Pd8Te (I4/mmm) by DFT-PBEsol -> average DOS within approximately ±0.2 eV of the Fermi level 1.032 states/eV per atom, G_VRH 40.97 GPa, isotropic Young's modulus in the Voigt–Reuss–Hill (VRH) scheme 114.6 GPa, elastic stiffness constant C11 278.7 GPa, elastic stiffness constant C12 115.3 GPa, elastic stiffness constant C13 170.0 GPa
Ag3Al7, (110) thin film, thickness ≈ 12 Å, indexed as {551} in the underlying cubic cell, In substituted for the outermost Al by hybrid DFT (HSE06) -> average DOS within approximately ±0.2 eV of the Fermi level 0.323 states/eV per atom
(010)-oriented Ag2AsS3 surface (Imm2), 17.1 Å slab by hybrid DFT (HSE06) -> average DOS within approximately ±0.2 eV of the Fermi level 0.107 states/eV per atom
(10-11)-oriented Pt3Ag2 surface (R-3m), 9.6 Å slab by optB86b-vdW -> average DOS within approximately ±0.2 eV of the Fermi level 1.003 states/eV per atom
(100)-oriented Ir4CuGa3 surface (I4/mmm), 8.5 Å slab by HISS -> average DOS within approximately ±0.2 eV of the Fermi level 0.305 states/eV per atom
(110)-oriented Ca3CuN2O surface (P4/mmm), 12.3 Å slab by BEEF-vdW -> average DOS within approximately ±0.2 eV of the Fermi level 0.608 states/eV per atom
(110)-oriented Sc2Cu2Sn surface (Cmmm), 7.9 Å slab by DFT (LDA) -> average DOS within approximately ±0.2 eV of the Fermi level 0.793 states/eV per atom
(110)-oriented Zr4CrZn3 surface (P4/mmm), 6.9 Å slab by HISS -> average DOS within approximately ±0.2 eV of the Fermi level 0.370 states/eV per atom, spin polarization near the Fermi level 17.14 %, largest on-site spin moment 3.670 Bohr magnetons
(010)-oriented NbCoAl surface (Pnma), 3.9 Å slab by HSEsol -> average DOS within approximately ±0.2 eV of the Fermi level 0.397 states/eV per atom
SrRh2Ga2 (P4/nmm) by r2SCAN+SOC -> average DOS within approximately ±0.2 eV of the Fermi level 0.403 states/eV per atom
CaHfIr (P4/nmm) by DFT-PBEsol -> average DOS within approximately ±0.2 eV of the Fermi level 1.044 states/eV per atom, G_VRH 19.58 GPa, isotropic Young's modulus in the Voigt–Reuss–Hill (VRH) scheme 54.05 GPa, elastic stiffness constant C11 121.9 GPa, elastic stiffness constant C12 72.26 GPa, elastic stiffness constant C13 57.59 GPa
(110)-oriented Nb2WMo surface (F-43m), 4.5 Å slab by DFT (r2SCAN) (remark: doubtful) -> average DOS within approximately ±0.2 eV of the Fermi level 0.898 states/eV per atom